compound, case, functional, remark, result
"free-standing HfO2 slab (parent phase: cubic Fm-3m, orientation: (110), cation layers: 8)", surface loading of 2 H2O for every 36 Å² of each face, r²SCAN+rVV10, "not checked against measurements; the film left that phase as it relaxed, and what it became depends on the search", avg. bond length of surface O (CN = 3) 2.08 Å; mean Bader charge q_B of μ_3-O at the surface -1.30 e; average bond length d_avg between surface OH and its 1 coordinating cation 2.08 Å; mean net Bader charge of OH attached to 1 cation at the surface -0.70 e; mean surface M–(μ_2-OH) distance 2.23 Å; average net charge from Bader analysis of surface OH attached to 2 metal centers -0.71 e
"freestanding (111)-oriented ZrO2 thin film 5 cation layers thick, cut from the ferroelectric orthorhombic Pca2_1 phase", "P ∥ c, 4 H2O(ads) per face and 1 H⁺ transferred (+ face → − face) per 46 Å² cell", r²SCAN+rVV10, not checked against measurements, "mean cation–O bond length for 3-coordinate O on the positively polarized surface 2.14 Å; mean QTAIM charge of O with 3 nearest-neighbour cations at the polarisation's positive face -1.31 e; mean cation–O bond length for 4-coordinate O on the positively polarized surface 2.20 Å; mean QTAIM charge of O with 4 nearest-neighbour cations at the polarisation's positive face -1.34 e; mean metal–OH distance for OH bonded to 1 metal atom at the positive polar face 2.12 Å; avg. Bader partial charge of OH (bound to 1 cation, positive polar surface) -0.70 e"